| Formula | System | Theory | Remark | Result |
|---|---|---|---|---|
| gaseous Mg(NHMe)2 | name: bis(methylamido)magnesium | G0W0@ωB97X-D3(BJ)//ωB97X-D3(BJ) | not checked against measurements | binding energy of occupied level 8 (counted from the highest, with levels of like energy grouped) 15.4 eV; binding energy of occupied level 9 (counted from the highest, with levels of like energy grouped) 20.8 eV; binding energy of occupied level 10 (counted from the highest, with levels of like energy grouped) 25.9 eV |
| gaseous GeH(vinyl) | name: hydrido(vinyl)germanium | G0W0@ωB97X-D3(BJ)//ωB97X-D3(BJ) | not checked against measurements | binding energy of occupied level 8 (counted from the highest, with levels of like energy grouped) 24.4 eV |